First-principles data

DD-PBE0 on HSE06 geometries run on c-silicon, Feᵢ-In_Si associate, charge +1, spin 2, about Cs symmetry, nucleus: Si with 4 Si at 2.35 to 2.40 Å and 1 Fe at 2.74 Å, 2.74 Å from the atom with the most spin, mean of 2 alike finished: net spin on the atom (in its Voronoi cell) = 0.036 electrons
HSE06 run on 4H-silicon carbide, Ni_Si defect, 4H polytype, charge -1, spin 3/2, on the hexagonal site of Si, about C3v symmetry, nucleus: Ni with 4 C at 1.97 to 1.99 Å, part of the defect and with the most spin finished: net spin on the atom (in its Voronoi cell) = 1.735 electrons, net s spin on the atom (in its PAW sphere) = 0.003 electrons, net p spin on the atom (in its PAW sphere) = 0.089 electrons, net d spin on the atom (in its PAW sphere) = 1.499 electrons